Relaxed structures from a DFT study of interstitial Be at the As core of the 90° Shockley partial in GaAs (F-43m)

They can include metastable forms and reference structures, such as a clean host or a free molecule. Learned potentials proposed many of the starting structures, and made any amorphous part.

The defect in the dipole's cell (As288BeGa288, charge +1, net moment 1 μB), relaxed in r2SCAN:
577
Lattice="19.6274 -19.6999 0.0151 21.968 19.6999 -0.0305 0 0 16.0337" pbc="T T T"
As 22.623 -13.531 0.007
Ga 18.001 -12.706 0.009
As 10.984 -10.269 0.021
As 17.97 -10.248 0.009
As 24.877 -10.23 0.003
Ga 20.291 -9.43 0.009
As 20.328 -6.972 0.011
As 27.197 -6.987 0.006
Ga 29.501 -6.207 0.021
Ga 8.602 -6.125 0.013
Ga 15.705 -6.145 0.005
Ga 22.646 -6.147 0.011
As 29.541 -3.755 0.013
As 8.513 -3.664 0.015
As 15.832 -3.688 0.004
As 22.769 -3.688 0.014
Ga 3.827 -2.864 0.003
Ga 18.194 -2.871 0.014
Ga 25.092 -2.86 0.01
As 18.532 -0.427 0.017
Ga 20.86 0.422 0.015
As 35.441 2.834 -0.01
As 21.131 2.871 0.006
As 14.348 3.001 -0.002
Ga 30.579 3.636 0.041
Ga 23.46 3.709 0.004
Ga 16.634 3.751 0.004
As 30.592 6.115 0.007
As 16.705 6.184 0.004
As 23.574 6.165 0.001
Ga 32.939 6.936 -0.002
Ga 18.999 6.99 -0.005
Ga 25.902 6.983 0.001
As 12.128 9.422 -0.007
As 19.025 9.436 -0.012
As 25.944 9.444 -0.006
Ga 14.438 10.182 0.002
Ga 21.321 10.264 -0.013
Ga 28.269 10.266 -0.002
As 14.42 12.611 0.018
As 28.25 12.73 -0.015
Ga 23.592 13.546 -0.023
Ga 31.855 -3.072 0.13
As 3.484 -0.411 0.059
Ga 7.909 0.417 0.061
Ga 13.887 0.619 0.264
As 32.377 -0.678 0.5
Ga 11.628 0.616 1.326
As 34.585 -0.634 1.698
Ga 12.179 -6.063 1.946
As 12.24 -3.577 1.859
Ga 35.103 -3.054 1.94
Ga 39.358 0.466 1.905
As 10.962 2.936 1.903
As 16.988 -16.803 2.003
Ga 19.298 -15.973 2.01
As 19.173 -13.524 2.011
As 26.045 -13.495 1.992
Ga 14.464 -12.755 2.012
Ga 21.48 -12.703 2.011
As 14.464 -10.271 2.009
As 21.444 -10.25 2.011
As 28.303 -10.247 1.996
Ga 30.607 -9.489 2.01
Ga 9.816 -9.402 2.025
Ga 16.8 -9.437 2.015
Ga 23.747 -9.419 2.012
As 30.596 -7.06 2.023
As 16.844 -6.968 2.023
As 23.778 -6.968 2.014
As 9.831 -6.908 2.013
Ga 19.183 -6.152 2.019
Ga 26.083 -6.153 2.011
As 5.033 -3.669 2.018
As 19.315 -3.692 2.028
As 26.184 -3.698 2.018
Ga 21.658 -2.855 2.021
Ga 28.492 -2.903 2.027
Ga 14.679 -2.821 1.985
As 21.995 -0.408 2.013
As 28.761 -0.445 2.007
Ga 17.484 0.419 2.033
Ga 24.369 0.427 1.99
As 4.24 2.879 1.997
As 17.707 2.871 2.007
As 24.623 2.878 1.998
Ga 34.128 3.521 1.992
Ga 20.012 3.703 2.009
Ga 26.985 3.679 1.998
Ga 6.492 3.767 1.962
Ga 13.206 3.825 1.977
As 34.102 6.038 2.004
As 27.076 6.148 1.997
As 13.266 6.241 2.004
As 20.122 6.157 2.001
Ga 8.701 7.023 1.952
Ga 15.573 6.982 2.009
Ga 22.43 6.99 2.002
Ga 29.42 6.96 2.015
As 15.583 9.415 2.014
As 22.471 9.447 1.994
As 29.456 9.442 1.999
Ga 17.875 10.228 1.992
Ga 24.785 10.275 1.995
As 17.848 12.673 1.974
As 24.765 12.736 1.986
Ga 20.131 13.511 1.978
Ga 27.084 13.569 1.993
As 20.037 15.966 1.954
Ga 22.312 16.814 1.963
As 22.021 19.277 1.959
Ga 32.909 -6.365 2.058
As 32.886 -3.958 2.119
Ga 7.353 -2.8 2.058
As 15.188 -0.405 2.067
Ga 4.66 0.435 2.057
As 31.67 2.783 2.088
As 7.042 -0.343 2.199
Ga 31.033 0.392 2.2
As 11.757 -0.368 3.656
Be 33.987 -0.293 3.83
Ga 11.183 -2.763 3.916
As 38.37 -0.472 3.92
Ga 9.856 3.815 3.932
As 9.845 6.243 3.947
As 20.448 -16.816 4.015
Ga 22.738 -15.979 4.018
As 15.675 -13.537 4.017
As 22.625 -13.529 4.015
Ga 18.004 -12.712 4.017
Ga 24.916 -12.699 4.011
As 10.979 -10.277 4.023
As 17.973 -10.257 4.015
As 24.878 -10.25 4.013
Ga 13.299 -9.401 4.005
Ga 20.295 -9.433 4.016
Ga 27.174 -9.439 4.005
As 20.336 -6.977 4.017
As 27.183 -6.998 4.017
As 13.324 -6.91 3.984
Ga 29.483 -6.233 4.028
Ga 15.679 -6.119 4.023
Ga 22.653 -6.141 4.018
Ga 8.675 -6.015 4.022
As 29.514 -3.794 4.042
As 36.27 -3.79 3.955
As 15.776 -3.65 4.034
As 22.784 -3.686 4.022
As 8.702 -3.504 4.027
Ga 3.8 -2.878 4.012
Ga 18.158 -2.855 4.022
Ga 25.106 -2.853 4.031
As 3.472 -0.42 4.013
As 25.427 -0.405 4.036
Ga 1.157 0.435 3.988
Ga 20.854 0.423 4.026
As 35.439 2.813 4.02
As 14.282 2.877 3.963
As 21.141 2.873 4.007
As 28.114 2.872 4.035
As 7.574 3.001 3.989
Ga 16.579 3.688 4.006
Ga 23.473 3.709 4.005
Ga 37.776 3.717 3.985
As 16.68 6.139 4.011
As 30.572 6.124 4.039
As 23.587 6.169 4.001
Ga 32.923 6.927 4.002
Ga 12.136 7.026 4.005
Ga 18.98 6.962 4.005
Ga 25.916 6.994 4
As 19.013 9.413 3.997
As 12.131 9.452 4.008
As 25.965 9.463 3.995
Ga 14.445 10.193 4.028
Ga 21.311 10.248 3.999
Ga 28.296 10.302 4
As 21.281 12.704 3.989
As 28.307 12.786 3.991
Ga 16.705 13.461 3.979
Ga 23.581 13.531 3.988
As 23.472 15.988 3.976
Ga 18.9 16.746 3.971
Ga 31.798 -3.065 4.108
As 18.504 -0.41 4.074
Ga 14.056 0.409 4.057
Ga 27.77 0.432 4.068
Ga 30.502 3.651 4.084
As 14.433 12.619 4.051
As 31.937 -0.63 4.193
Ga 36.237 0.503 4.326
Ga 8.069 0.616 4.273
Ga 10.321 0.611 5.342
As 34.8 -0.575 5.928
As 10.94 2.932 5.912
As 16.981 -16.829 6.02
Ga 19.291 -15.984 6.022
As 19.168 -13.532 6.023
As 26.047 -13.491 6.026
Ga 14.461 -12.749 6.019
Ga 21.477 -12.707 6.021
As 14.464 -10.269 6.005
As 21.442 -10.252 6.021
As 28.315 -10.243 6.005
Ga 30.615 -9.461 6.024
Ga 9.813 -9.406 6.024
Ga 16.8 -9.443 6.016
Ga 23.746 -9.417 6.015
As 16.846 -6.979 6.012
As 23.78 -6.964 6.023
As 30.616 -7.029 6.032
As 9.829 -6.912 6.024
Ga 19.182 -6.159 6.017
Ga 12.174 -6.065 6.007
Ga 26.088 -6.145 6.024
As 5.011 -3.698 6.009
As 19.31 -3.702 6.014
As 26.198 -3.689 6.039
As 12.229 -3.574 6.005
Ga 35.19 -2.994 5.974
Ga 21.647 -2.865 6.017
Ga 7.32 -2.823 6.011
As 21.957 -0.416 6.021
Ga 4.495 0.433 6.046
Ga 24.273 0.442 6.011
Ga 39.38 0.425 5.992
As 4.238 2.889 6.011
As 17.689 2.863 6.014
As 24.594 2.888 6.019
Ga 34.128 3.565 6.032
Ga 13.231 3.725 5.974
Ga 20.007 3.689 6.009
Ga 26.945 3.718 6.029
Ga 6.502 3.77 6.019
As 20.119 6.147 6.009
As 34.098 6.065 6.003
As 13.256 6.17 5.992
As 27.058 6.175 6.017
Ga 8.711 7.019 5.967
Ga 15.556 6.96 6.015
Ga 22.43 6.977 6.006
Ga 29.403 6.977 6.035
As 15.578 9.399 6.029
As 22.469 9.435 6.002
As 29.449 9.453 6.013
Ga 17.872 10.22 6.001
Ga 24.783 10.259 6
As 17.847 12.667 5.989
As 24.757 12.719 5.991
Ga 20.131 13.511 5.998
Ga 27.073 13.545 5.99
As 20.036 15.968 5.994
Ga 22.316 16.816 5.987
As 22.07 19.283 5.989
Ga 32.915 -6.268 6.065
As 32.925 -3.84 6.11
Ga 28.509 -2.871 6.056
Ga 14.639 -2.793 6.059
As 6.78 -0.406 6.095
As 28.884 -0.428 6.105
Ga 17.322 0.42 6.074
As 31.698 2.795 6.103
As 14.926 -0.341 6.2
Ga 31.298 0.36 6.318
As 10.201 -0.393 7.659
Ga 10.827 -2.788 7.916
Ga 35.941 0.429 7.88
Ga 9.871 3.782 7.931
As 20.445 -16.82 8.03
Ga 22.732 -15.983 8.029
As 15.669 -13.536 8.022
As 22.627 -13.529 8.025
Ga 17.994 -12.709 8.025
Ga 24.908 -12.668 8.019
As 10.972 -10.273 8.03
As 17.965 -10.252 8.024
As 24.881 -10.227 8.02
Ga 13.304 -9.432 8.011
Ga 20.286 -9.433 8.023
Ga 27.183 -9.427 8.009
As 13.351 -6.955 7.99
As 20.321 -6.976 8.026
As 27.203 -6.982 8.023
Ga 15.699 -6.15 8.019
Ga 29.508 -6.206 8.036
Ga 8.601 -6.124 8.029
Ga 22.638 -6.149 8.025
As 36.26 -3.818 7.997
As 8.513 -3.663 8.032
As 15.825 -3.692 8.017
As 22.751 -3.693 8.028
Ga 3.829 -2.868 8.027
Ga 18.185 -2.876 8.024
Ga 25.066 -2.857 8.025
As 18.517 -0.43 8.023
As 25.339 -0.404 8.025
As 38.238 -0.442 7.96
Ga 20.837 0.424 8.013
Ga 27.656 0.439 7.998
As 35.423 2.831 8.004
As 7.627 2.89 8.001
As 21.127 2.871 8.02
As 28.088 2.87 8.035
As 14.349 3.001 8.012
Ga 16.638 3.748 8.017
Ga 23.456 3.711 8.025
Ga 37.749 3.713 7.992
As 30.563 6.117 8.046
As 9.84 6.214 7.965
As 16.708 6.181 8.019
As 23.573 6.166 8.019
Ga 32.912 6.932 8.008
Ga 12.138 6.99 7.993
Ga 19.002 6.99 8.013
Ga 25.9 6.987 8.025
As 12.133 9.42 7.999
As 19.025 9.436 8.01
As 25.943 9.446 8.014
Ga 14.432 10.206 8.03
Ga 21.324 10.258 8.008
Ga 28.269 10.263 8.02
As 21.293 12.712 8.003
As 28.25 12.728 8.005
Ga 16.7 13.445 7.998
Ga 23.594 13.54 7.999
As 23.494 15.996 7.992
Ga 18.869 16.789 7.992
As 29.571 -3.757 8.051
As 3.498 -0.412 8.094
Ga 1.168 0.429 8.057
Ga 7.909 0.418 8.081
Ga 30.488 3.639 8.089
As 14.411 12.644 8.057
Ga 31.875 -3.028 8.164
Ga 13.891 0.618 8.276
As 32.292 -0.624 8.537
Ga 11.631 0.616 9.343
As 34.645 -0.587 9.674
As 12.24 -3.578 9.875
As 10.964 2.936 9.918
As 16.978 -16.818 10.016
Ga 19.284 -15.98 10.027
As 19.166 -13.53 10.026
As 26.046 -13.497 10.008
Ga 14.456 -12.755 10.029
Ga 21.473 -12.708 10.025
As 14.46 -10.272 10.023
As 21.437 -10.256 10.025
As 28.308 -10.25 10.008
Ga 30.619 -9.503 10.018
Ga 9.813 -9.402 10.04
Ga 16.795 -9.44 10.031
Ga 23.74 -9.427 10.027
As 30.612 -7.078 10.024
As 16.836 -6.972 10.038
As 23.767 -6.977 10.027
As 9.831 -6.908 10.028
Ga 19.173 -6.157 10.033
Ga 26.072 -6.167 10.024
Ga 12.178 -6.064 9.961
As 5.036 -3.67 10.04
As 19.295 -3.698 10.042
As 26.157 -3.713 10.024
Ga 35.092 -2.998 9.97
Ga 21.63 -2.861 10.033
Ga 28.458 -2.917 10.034
Ga 14.677 -2.823 10.001
As 28.693 -0.458 9.992
As 21.905 -0.409 10.041
Ga 17.484 0.416 10.049
Ga 24.233 0.442 10.024
Ga 39.297 0.434 9.976
As 4.243 2.878 10.018
As 17.707 2.868 10.024
As 24.595 2.884 10.034
Ga 34.11 3.554 10.016
Ga 20.011 3.7 10.028
Ga 6.494 3.766 9.98
Ga 13.209 3.824 9.992
As 34.085 6.059 10.002
As 13.267 6.241 10.018
As 20.123 6.154 10.02
As 27.063 6.162 10.035
Ga 8.704 7.021 9.966
Ga 15.574 6.981 10.022
Ga 22.43 6.989 10.023
As 15.584 9.415 10.028
As 22.473 9.446 10.016
As 29.454 9.439 10.027
Ga 17.875 10.232 10.018
Ga 24.785 10.275 10.017
As 17.844 12.678 10.012
As 24.767 12.735 10.008
Ga 20.126 13.519 10.002
Ga 27.085 13.568 10.013
As 20.027 15.974 9.992
Ga 22.304 16.816 9.99
As 21.986 19.274 9.993
Ga 32.899 -6.299 10.102
Ga 7.356 -2.8 10.078
As 15.187 -0.407 10.083
Ga 4.665 0.434 10.088
As 31.664 2.749 10.103
Ga 26.96 3.7 10.051
Ga 29.413 6.955 10.057
As 32.857 -3.869 10.195
As 7.047 -0.343 10.222
Ga 30.979 0.355 10.356
As 11.761 -0.369 11.675
Ga 35.714 0.405 11.836
Ga 11.186 -2.764 11.934
As 38.101 -0.431 11.91
Ga 9.858 3.814 11.949
As 20.437 -16.821 12.03
Ga 22.729 -15.985 12.034
As 15.671 -13.546 12.025
As 22.616 -13.538 12.03
Ga 17.994 -12.718 12.028
Ga 24.907 -12.714 12.026
As 10.978 -10.271 12.038
As 17.968 -10.261 12.03
As 24.863 -10.27 12.028
Ga 27.159 -9.473 12.018
Ga 13.3 -9.397 12.02
Ga 20.288 -9.44 12.03
As 20.325 -6.984 12.032
As 27.156 -7.041 12.026
As 13.323 -6.908 12.001
Ga 29.465 -6.331 12.025
Ga 22.639 -6.152 12.03
Ga 15.679 -6.118 12.04
Ga 8.679 -6.017 12.041
As 29.45 -3.918 12.015
As 36.234 -3.75 11.997
As 22.753 -3.698 12.031
As 8.706 -3.506 12.045
Ga 3.798 -2.875 12.031
Ga 18.153 -2.857 12.044
Ga 25.065 -2.87 12.027
As 3.455 -0.42 12.034
As 25.319 -0.417 12.027
Ga 1.129 0.427 12.014
Ga 27.626 0.4 11.979
As 35.407 2.846 11.988
As 14.282 2.877 11.981
As 21.131 2.873 12.034
As 7.576 3 12.007
Ga 16.579 3.683 12.023
Ga 23.459 3.716 12.035
Ga 37.743 3.697 11.981
As 16.681 6.134 12.024
As 9.845 6.241 11.963
As 23.582 6.174 12.027
Ga 32.927 6.935 12.016
Ga 12.137 7.022 12.022
Ga 18.98 6.959 12.023
Ga 25.909 7.005 12.03
As 12.13 9.447 12.025
As 19.015 9.41 12.017
As 25.964 9.47 12.02
Ga 14.443 10.189 12.037
Ga 21.31 10.251 12.017
Ga 28.297 10.306 12.022
As 21.28 12.707 12.008
As 28.31 12.788 12.011
Ga 16.688 13.493 12.007
Ga 23.58 13.535 12.007
As 23.47 15.991 11.997
Ga 18.857 16.817 11.976
As 15.773 -3.65 12.053
As 18.483 -0.41 12.104
Ga 14.059 0.409 12.077
Ga 20.823 0.426 12.069
As 28.124 2.831 12.053
Ga 30.551 3.597 12.113
As 30.584 6.089 12.072
As 14.43 12.615 12.061
Ga 31.667 -3.052 12.198
Ga 8.076 0.616 12.292
As 31.143 -0.648 12.687
Ga 10.326 0.611 13.361
As 28.877 -0.614 13.813
As 34.819 -0.471 13.903
Ga 39.238 0.421 13.947
As 10.941 2.933 13.931
As 16.955 -16.824 14.023
Ga 19.269 -15.992 14.031
As 19.157 -13.539 14.036
As 26.043 -13.496 14.043
Ga 14.502 -12.706 14.029
Ga 21.466 -12.718 14.037
As 21.43 -10.264 14.037
As 28.308 -10.253 14.022
As 14.483 -10.239 14.021
Ga 30.611 -9.479 14.046
Ga 9.817 -9.408 14.045
Ga 16.814 -9.426 14.032
Ga 23.732 -9.438 14.03
As 16.854 -6.967 14.03
As 23.756 -6.989 14.036
As 9.832 -6.914 14.044
Ga 19.188 -6.153 14.036
Ga 26.061 -6.195 14.033
Ga 12.176 -6.065 14.026
As 5.013 -3.696 14.024
As 19.313 -3.698 14.036
As 26.127 -3.748 14.036
As 12.231 -3.574 14.024
Ga 28.427 -3.017 14.002
Ga 21.65 -2.863 14.04
Ga 35.081 -2.94 13.99
Ga 7.323 -2.823 14.027
Ga 24.279 0.443 14.042
As 4.236 2.887 14.024
As 17.684 2.863 14.036
As 24.604 2.887 14.037
Ga 13.23 3.726 13.993
Ga 20 3.689 14.034
Ga 26.962 3.705 14.027
Ga 34.216 3.681 14.027
Ga 6.5 3.767 14.035
As 20.116 6.146 14.029
As 34.15 6.144 14.018
As 13.254 6.172 14.013
As 27.066 6.166 14.032
Ga 8.707 7.011 13.984
Ga 15.557 6.953 14.027
Ga 22.425 6.981 14.027
Ga 29.412 6.975 14.046
As 15.581 9.389 14.034
As 22.469 9.438 14.02
As 29.453 9.451 14.029
Ga 17.87 10.223 14.014
Ga 24.781 10.265 14.02
As 17.844 12.673 13.999
As 24.758 12.723 14.009
Ga 20.122 13.53 14.005
Ga 27.073 13.549 14.007
As 20.016 15.99 13.987
Ga 22.297 16.829 13.994
As 21.975 19.288 13.982
As 30.603 -7.051 14.052
Ga 32.905 -6.306 14.07
As 32.875 -3.876 14.116
Ga 14.64 -2.792 14.081
As 6.781 -0.406 14.108
As 21.962 -0.415 14.052
Ga 4.496 0.432 14.055
Ga 17.317 0.421 14.107
As 31.895 2.812 14.123
As 14.923 -0.34 14.225
Ga 32.566 0.423 14.331
As 10.2 -0.394 15.675
Ga 10.827 -2.788 15.934
Ga 35.913 0.413 15.909
Ga 9.87 3.782 15.949
As 20.437 -16.82 16.035
Ga 22.727 -15.985 16.041
As 15.678 -13.529 16.039
Ga 24.905 -12.671 16.035
Ga 13.313 -9.424 16.031
Ga 27.18 -9.431 16.027
As 13.357 -6.95 16.01
As 36.244 -3.797 15.97
As 25.489 -0.415 15.977
As 38.211 -0.441 15.992
Ga 1.147 0.428 16.029
Ga 27.871 0.43 15.961
As 7.626 2.89 16.017
As 28.173 2.868 16.005
Ga 37.757 3.718 16.01
As 9.837 6.214 15.984
Ga 12.134 6.991 16.015
As 21.291 12.718 16.006
Ga 16.694 13.456 15.999
As 23.49 16.002 15.994
Ga 18.861 16.792 15.995
